* G-phase Al12Mn, gallium on the aluminum site (GaAl), 1 in 24: LDA density of states within about 0.4 eV of the Fermi level 0.311 states/eV per atom
* MoReSn2S8 (P1), Sb substituting for Sn (site 1 of 2), 1 in 6: r2SCAN+rVV10 density of states within about 0.4 eV of the Fermi level 0.285 states/eV per atom
* Au4Ca2SnZn3 (P-4m2, no. 115), neutral missing zinc atom (VZn) (8-fold site), 30-atom cell: PBEsol density of states within about 0.4 eV of the Fermi level 0.410 states/eV per atom
* ordered In2.5Ga0.5N2Sb (Cm, no. 8): PBEsol (remark: doubtful: this method may have relaxed the cell to another structure than the given one) density of states within about 0.4 eV of the Fermi level 0.215 states/eV per atom
* ZrV4Mo (F-43m), Nb substituting for V, 1 in 16: HISS density of states within about 0.4 eV of the Fermi level 0.765 states/eV per atom
* Al2As4In5N3 (R3m, no. 160), phosphorus on the arsenic site (PAs) (site 4 of 4), 25% P: optB86b-vdW density of states within about 0.4 eV of the Fermi level 0.068 states/eV per atom
* CoHf3Sb2Ti3 (P-62m, no. 189): HSE12s density of states within about 0.4 eV of the Fermi level 0.585 states/eV per atom
* inverse Heusler Fe2GaNi: rev-vdW-DF2 density of states within about 0.4 eV of the Fermi level 0.708 states/eV per atom, spin polarisation near the Fermi level -26.40 %, largest spin moment on one atom 2.553 μB
* Mo2S8TaV (Imm2, no. 44), neutral missing sulfur atom (Va_{S}) (site 3 of 4), 24-atom cell: HSE06+D3(BJ) density of states within about 0.4 eV of the Fermi level 0.109 states/eV per atom, spin polarisation near the Fermi level -59.53 %, net spin moment of the cell 3.949 μB, largest spin moment on one atom 1.434 μB
* Mn2Nb3Ru (P4/mmm, no. 123), hafnium on the niobium site (HfNb) (next to 8 Mn and 6 Nb), 1 in 12: PBEsol density of states within about 0.4 eV of the Fermi level 0.764 states/eV per atom
* HfV2SnS8 (Pm): rev-vdW-DF2 density of states within about 0.4 eV of the Fermi level 0.482 states/eV per atom, spin polarisation near the Fermi level 47.32 %, largest spin moment on one atom 1.013 μB
* S2Se5Y5 (C2/m, no. 12): PBEsol density of states within about 0.4 eV of the Fermi level 0.201 states/eV per atom